Task: estimate the rev-vdW-DF2 result for the SiCl4* → SiCl3* + Cl* step on Ni-terminated δ-Ni2Si(100), indexed with b < a < c, at an O precoverage of 7.6 nm⁻² (1.05 nm² cell) (remark: this method missed its lab check on clean surfaces' barriers; the layer has a lower arrangement that the search missed; the surface itself rearranges; counts from the reactant's rearranged layer; may include a further rebuilding of the surface; the clean surface's value is doubtful; it binds differently on the clean surface).
Answer: ΔE_a,app (covered − clean), with gas-phase reference states 0.51 eV

Task: estimate the RPBE//rev-vdW-DF2 result for the surface reaction CH3CH(CH3)OH* → CH3CH(CH3)O* + H* over Ir(111) at a Me-amd coverage of 2.5 per nm² (1.61 nm² cell, Me-amd: N,N'-dimethylacetamidinate) (remark: it binds differently on the clean surface; the clean surface's cell may differ in width).
Answer: ΔE_a,app (covered − clean), with gas-phase reference states 0.50 eV

Q: What does RPBE//rev-vdW-DF2 give for H2O2* → OOH* + H* on Mo(110) precovered with 1.8 CH2CHCHCH2/nm² (1.12 nm² cell) (remark: the layer has a lower arrangement that the search missed; only an estimate, as no saddle converged; a reactant or product has no intact minimum; the clean surface's value is doubtful)?
A: The ΔE_a,app (covered − clean), with gas-phase reference states is 0.48 eV.

Q: What does RPBE//rev-vdW-DF2 give for the reaction Al(CH3)2Cl* → Al(CH3)Cl* + CH3* on Al/Sc-terminated Al3Sc(111) precovered with 10.3 Sc per nm² (1.16 nm² cell) (remark: the barrier may be too high, as the path starts above the reactants' lowest state; the clean surface's value is doubtful)?
A: The ΔE_a,app (covered − clean), with gas-phase reference states is -1.30 eV.

Task: estimate the optB88-vdW//rev-vdW-DF2 result for the SiH2N(CH3)2–H bond-breaking step SiH3N(CH3)2* → SiH2N(CH3)2* + H* on Si-terminated CoSi2(111) with 3.6 N(CH3)2 nm⁻² preadsorbed (1.12 nm² cell) (remark: the same calculation in rev-vdW-DF2 missed its lab check on clean surfaces' barriers; it binds differently on the clean surface; the clean surface's value is doubtful).
Answer: ΔE_a,app (covered − clean), with gas-phase reference states 0.73 eV

Q: What does r²SCAN+rVV10//rev-vdW-DF2 give for the reaction SiH3CH3* → SiH2CH3* + H* on Si-terminated tetragonal MoSi2(112) precovered with 3.6 (Cp) per nm² (1.65 nm² cell) (remark: the same calculation in rev-vdW-DF2 missed its lab check on clean surfaces' barriers; the layer rearranges into a higher form than its reference, and a lower one may exist; the search may have missed a lower arrangement of the layer; the clean surface's cell may differ in width; it binds differently on the clean surface)?
A: The ΔE_a,app (covered − clean), with gas-phase reference states is 0.68 eV.

Q: What does r²SCAN+rVV10//rev-vdW-DF2 give for the reaction Rh(Me-amd)(CO)2* → Rh(Me-amd)(CO)* + CO* on Rh(111) precovered with 5.1 C2H5 per nm² (1.57 nm² cell, Me-amd: N,N'-dimethylacetamidinate) (remark: the same calculation in rev-vdW-DF2 missed its lab check on clean surfaces' barriers; the slab's lower magnetic state isn't used)?
A: The ΔE_a,app (covered − clean), with gas-phase reference states is 1.88 eV.

Q: What does r²SCAN+rVV10//rev-vdW-DF2 give for SiH(CH3)3* dissociation into SiH(CH3)2* and CH3* on O-precovered Ru(0001) (9.8 O/nm²) (1.02 nm² cell) (remark: the same calculation in rev-vdW-DF2 missed its lab check on clean surfaces' barriers; the barrier may be too high, as the path starts above the reactants' lowest state; the layer rearranges into a higher form than its reference, and a lower one may exist; DFT didn't follow the whole path; the clean surface's value is doubtful)?
A: The ΔE_a,app (covered − clean), with gas-phase reference states is -0.09 eV.

Task: estimate the rev-vdW-DF2 result for SiH3Cl* → SiH3* + Cl* on Ni/Si-terminated NiSi(111) with 6.9 Cl/nm² preadsorbed (1.16 nm² cell) (remark: this method missed its lab check on clean surfaces' barriers; the surface itself rearranges; the layer rearranges into a higher form than its reference, and a lower one may exist; the clean surface was searched harder than the layer; DFT didn't follow the whole path; it binds differently on the clean surface).
Answer: ΔE_a,app (covered − clean), with gas-phase reference states 1.04 eV

Task: estimate the optB88-vdW//rev-vdW-DF2 result for the surface reaction SiHI2_ad → SiI2_ad + H_ad on Si-terminated Mo3Si(110) in the presence of 5.9 coadsorbed O per nm² (1.35 nm² cell) (remark: the same calculation in rev-vdW-DF2 missed its lab check on clean surfaces' barriers).
Answer: ΔE_a,app (covered − clean), with gas-phase reference states 0.65 eV

Task: estimate the RPBE//rev-vdW-DF2 result for the reaction SiCl4* → SiCl3* + Cl* on Ru/Si-terminated CsCl-type RuSi(110) precovered with 12.3 O per nm² (0.97 nm² cell) (remark: the layer has a lower arrangement that the search missed; the surface itself rearranges; counts from the reactant's rearranged layer; the search may have missed a lower arrangement of the layer; may include a further rebuilding of the surface; only an estimate, as no saddle converged; DFT didn't follow the whole path; the clean surface's value is doubtful).
Answer: ΔE_a,app (covered − clean), with gas-phase reference states 1.15 eV

Q: What does RPBE//rev-vdW-DF2 give for the surface reaction SiH2I2_ad → SiHI2_ad + H_ad on Si-terminated TaSi2(10-12) in the presence of 15.7 coadsorbed F per nm² (1.53 nm² cell) (remark: the layer has a lower arrangement that the search missed; the surface itself rearranges; the layer rearranges into a lower form than its reference; the search may have missed a lower arrangement of the layer; may include a further rebuilding of the surface; it binds differently on the clean surface; the clean surface's value is doubtful)?
A: The ΔE_a,app (covered − clean), with gas-phase reference states is 1.91 eV.